Calculated properties

We ran DFT-PBEsol on monoclinic In1 Na5 O4 (C2/m) and found that its volume per atom is 15.5 Å3/atom.
When TaW3Mo4 (Pmmm) (+1.5% biaxial strain in the (100) plane, other dimensions held) is calculated with rev-vdW-DF2, the density of states N(E) averaged over approximately EF ± 0.2 eV is 0.549 states/eV per atom.